{"compound": "the reaction Si2Cl6* → SiCl2SiCl3* + Cl* on Si-terminated PtSi(011) (axes b < a < c) precovered with 5.7 Cl per nm²", "system": "1.58 nm² cell", "method": "harmonic transition-state theory on r2SCAN+rVV10//rev-vdW-DF2", "remark": "the same calculation in rev-vdW-DF2 missed its lab check on clean surfaces' barriers; the surface itself rearranges; DFT didn't follow the whole path; may be too fast, as any rise to the separated fragments isn't counted", "log₁₀ of the forward rate constant kf (s⁻¹) at 200 °C": -14.1, "log₁₀ of the forward rate constant kf (s⁻¹) at 300 °C": -9.6, "log₁₀ of the forward rate constant kf (s⁻¹) at 400 °C": -6.4, "log10 of the reactive sticking coefficient at 300 °C, neglecting site blocking by the layer": -23.6}
{"compound": "clean MgO(100) surface", "system": "recoil ejection of O from the surface, one run with a 13.41 eV kick on the outermost O, 5-fold O-Mg bonded to the surface, 50° from the outward normal at a random open azimuth, 1.41 nm² surface cell at 0 K", "method": "r2SCAN molecular dynamics", "potential energy gained by the system at time 6.56 fs [eV]": 2.38, "potential energy gained by the system at time 13.24 fs [eV]": 4.69, "potential energy gained by the system at time 19.88 fs [eV]": 5.80, "potential energy gained by the system at time 26.22 fs [eV]": 6.99, "potential energy gained by the system at time 34.51 fs [eV]": 8.38, "potential energy gained by the system at time 43.84 fs [eV]": 8.97}
{"compound": "[Y(C₃H₃O₄)(H₂O)₇]²⁺ in aqueous solution", "system": "square antiprismatic, singlet, ligand bound by 1 carboxyl O, protonated at carboxyl O; ligand, in any protonation state: malonate", "method": "ωB97M-V/SMD//B3LYP-D4 with no outer waters", "Y-O(carboxyl) bond order (Wiberg)": 0.41, "minimum Y–water Wiberg bond order": 0.30, "WBI_max(Y–OH₂)": 0.33}
{"compound": "beta-N₄Si₃", "system": "complex of a boron-on-silicon substitution and a magnesium-on-silicon substitution, charge -2, spin 1/2, about Cs symmetry, nucleus: Mg with 4 N at 1.93 to 2.00 Å, part of the defect, 2.0 Å from the atom with the most spin", "method": "HSE06", "CQ(²⁵Mg) [MHz]": -6.03, "quadrupolar asymmetry parameter ηQ": 0.20, "Voronoi spin population of the atom [electrons]": 0.000, "spin-up minus spin-down s occupation in the atom's PAW sphere [electrons]": -0.002, "p-projected spin magnetization within the atom's PAW sphere [electrons]": -0.002, "integrated d spin density inside the atomic PAW sphere [electrons]": 0.001}
{"compound": "gaseous Si(SiCl3)", "system": "name: (trichlorosilyl)silicon", "method": "binary-encounter-Bethe (BEB) theory on Hartree-Fock orbitals with an ωB97M-V threshold", "remark": "this method missed its lab check", "maximum total electron-impact ionization cross section [Å²]": 15.5}
{"compound": "4H-SiC", "space_group": "P63mc", "system": "Au on Si's site, 4H polytype, charge +1, spin 1, on the hexagonal site of Si, about Cs symmetry, nucleus: C with 4 Si at 1.88 to 1.89 Å, 2.92 Å from the atom with the most spin", "method": "r2SCAN on HSE06 geometries", "remark": "the ground state is unsure", "Voronoi spin population of the atom [electrons]": 0.033}
{"compound": "reaction AlCpI* → AlI* + (Cp)* on Al/Cu-terminated η2-CuAl(001) (axes b < c < a)", "method": "harmonic transition-state theory on optB88-vdW//rev-vdW-DF2", "remark": "the same calculation in rev-vdW-DF2 missed its lab check on barriers; the saddle has no imaginary mode on a rigid slab", "log10 kb (s⁻¹ per site, unit coverages) at 300 °C": 7.3}
{"compound": "the aqueous cleavage of the Si-O bond of Si(OSiH3)2(OH)-OH (a cluster model of SiO2) by HF with H3PO4", "system": "3 further explicit waters, etchant at 1 mol/L, its parts already together, associative path", "method": "ωB97M-V/C-PCM//B3LYP-D4", "remark": "this method missed its lab check", "Gibbs free energy of association of the separated reactants into the reactant complex at 25 °C [kJ/mol]": 42.7, "free energy of TS1 (Si–F formation with H transfer) relative to the isolated reactants at 25 °C [kJ/mol]": 66.9, "G(first intermediate, adduct) − G(separated reactants) at 25 °C [kJ/mol]": 44.5, "Gibbs free energy of the second intermediate (adduct) relative to the separated reactants at 25 °C [kJ/mol]": 38.2, "ΔG(TS3, Si–O cleavage) vs. separated reactants at 25 °C [kJ/mol]": 60.0, "relative free energy of the product complex (PC) at 25 °C, with the sum of the isolated reactants set to zero [kJ/mol]": 5.8}